Calculated properties

compound & symmetry & case & functional & remark & migration energy at +2% biaxial strain in the (001) plane [eV] \\
\hline
2H-AlN & - & migration of the O interstitial, path: the lowest for long-range travel, charge 0 & r2SCAN & a rival form or path lies close; it may have changed its form; not checked against measurements & 1.534 \\
wurtzite BeO & - & migration of the As interstitial, path: the lowest for long-range travel, charge -1 & r2SCAN & a rival form or path lies close; it may have changed its form; not checked against measurements & 1.105 \\
hcp Co & - & migration of the F interstitial, path: the lowest for long-range travel & RPBE & a rival form or path lies close; it may have changed its form; this method missed its lab check & 0.539 \\
α-Al₂O₃ & R-3c, #167 & migration of the Br interstitial, path: the lowest for long-range travel, charge +1 & r2SCAN & a rival form or path lies close; it may have changed its form; not checked against measurements & 1.830 \\